Computed values

Task: estimate the DFT-PBEsol result for orthorhombic antipolar HfO2 (space group No. 61, Pbca) containing yttrium on 6.25% of its cation sites and charge-balancing oxygen vacancies on 1.56% of its O sites (clamped to the polar phase's (111) plane at +3% biaxial strain, in its own lowest orientation, one quasi-random Hf30Y2O63 cell) (remark: not checked against measurements).
Answer: shortest axis of the pseudocubic unit cell 5.111 angstrom, intermediate pseudocubic lattice parameter 5.123 angstrom and longest edge of the pseudocubic cell 5.280 angstrom